1. LiNbO3-type NiTiO3, nitrogen at the oxygen position (N_O), 1/24 substitution: GGA-PBEsol (remark: not the ground state) substitution energy 3.45 eV
2. rhombohedral Y2IrNi3 [R-3m], gold at the iridium position (Au_Ir), 1/4 substitution: GGA-PBEsol substitution energy 0.21 eV
3. triclinic In5AlP4Sb2 [P1], germanium at the indium position (Ge_In) (site 1 of 5), 1/20 substitution: SG4 (remark: doubtful: it includes the strain energy of another functional's geometry) substitution energy 0.38 eV
4. marcasite-type RuN2, gold at the ruthenium position (Au_Ru), 1/8 substitution: LDA (remark: doubtful: it includes the strain energy of another functional's geometry) substitution energy 2.87 eV
5. monoclinic SiGe [C2], tin at the germanium position (Sn_Ge) (site 2 of 3), 1/15 substitution: r²SCAN substitution energy 0.35 eV
6. monoclinic In6P5As [Pm], selenium at the arsenic position (Se_As), 1/4 substitution: MACE-MPA-0 (machine-learned potential) substitution energy -0.29 eV
7. anti-CdI2-type Ti2O [P-3m1], P substituting for O, 1 in 9: LDA (remark: doubtful: it includes the strain energy of another functional's geometry) substitution energy 5.44 eV
8. GaGeSb [P-3m1], As substituting for Ge, 1 in 8: GGA-PBEsol substitution energy 0.40 eV
9. hexagonal Ti4InN2S [P-6m2], cadmium at the indium position (Cd_In), 1/4 substitution: HSE06 substitution energy 0.21 eV
10. hexagonal MnCoGe, gold at the manganese position (Au_Mn), 1/12 substitution: SevenNet-l3i5 (machine-learned potential) substitution energy 1.42 eV
11. In8As7Sb [R3], Se substituting for As (site 2 of 3), 1 in 14: HSE06 substitution energy -0.15 eV
12. monoclinic In2MnZr2S6 [C2/m], zinc at the indium position (Zn_In), 1/6 substitution: HSE06 (remark: not the ground state) substitution energy 1.08 eV